CrNiP (P-62m)
functional: PBEsol+DMFT
largest long-lived d-shell local moment in the paramagnetic state: 2.342 Bohr magnetons
largest instantaneous d-shell magnetic moment: 2.942 Bohr magnetons

C1 O1 Ru2 (I4<sub>1</sub>/amd)
functional: PBEsol+DMFT
largest long-lived d-shell local moment in the paramagnetic state: 0.210 Bohr magnetons
largest instantaneous d-shell magnetic moment: 1.511 Bohr magnetons
quasiparticle mass enhancement 1/Z: 1.279

L12 TiAl3 (Pm-3m), +3% shear strain between [110] and [001]
functional: PBEsol+DMFT
largest long-lived d-shell local moment in the paramagnetic state: 0.150 Bohr magnetons
largest instantaneous d-shell magnetic moment: 1.655 Bohr magnetons
quasiparticle mass enhancement 1/Z: 1.129

Ca1 Cu3 Ti2 (P4/mmm)
functional: PBEsol+DMFT
largest long-lived d-shell local moment in the paramagnetic state: 0.489 Bohr magnetons
largest instantaneous d-shell magnetic moment: 1.734 Bohr magnetons
quasiparticle mass enhancement 1/Z: 1.366

S3 Se1 Ti1 Zr1 (Cm)
functional: PBEsol+DMFT
largest long-lived d-shell local moment in the paramagnetic state: 0.000 Bohr magnetons
largest instantaneous d-shell magnetic moment: 1.442 Bohr magnetons

Fe3GaAl2 (P4/mmm), -1.2% biaxial strain in the (001) plane
functional: PBEsol+DMFT
largest long-lived d-shell local moment in the paramagnetic state: 0.650 Bohr magnetons
largest instantaneous d-shell magnetic moment: 1.772 Bohr magnetons
quasiparticle mass enhancement 1/Z: 1.772

Mn1 Ni1 O2 (Cmmm), at 12 GPa
functional: PBEsol+DMFT
largest long-lived d-shell local moment in the paramagnetic state: 4.767 Bohr magnetons
largest instantaneous d-shell magnetic moment: 4.789 Bohr magnetons

CaRuPtSi2 (I-4m2)
functional: PBEsol+DMFT
largest long-lived d-shell local moment in the paramagnetic state: 0.052 Bohr magnetons
largest instantaneous d-shell magnetic moment: 1.390 Bohr magnetons
quasiparticle mass enhancement 1/Z: 1.046

Cr1 Nb3 Ru4 (Im-3m)
functional: PBEsol+DMFT
largest long-lived d-shell local moment in the paramagnetic state: 3.599 Bohr magnetons
largest instantaneous d-shell magnetic moment: 3.823 Bohr magnetons

As1 La1 Pd2 Sb1 (Cmcm), on the lattice of LaMn2SbAs
functional: PBEsol+DMFT
largest long-lived d-shell local moment in the paramagnetic state: 0.011 Bohr magnetons
largest instantaneous d-shell magnetic moment: 0.707 Bohr magnetons
quasiparticle mass enhancement 1/Z: 1.014

TiZn5 (Cmmm)
functional: PBEsol+DMFT
largest long-lived d-shell local moment in the paramagnetic state: 0.387 Bohr magnetons
largest instantaneous d-shell magnetic moment: 1.815 Bohr magnetons
quasiparticle mass enhancement 1/Z: 1.267

O2 Pb1 V1 (R-3m), +1% uniaxial strain along [1-100]
functional: PBEsol+DMFT
largest long-lived d-shell local moment in the paramagnetic state: 1.948 Bohr magnetons
largest instantaneous d-shell magnetic moment: 2.163 Bohr magnetons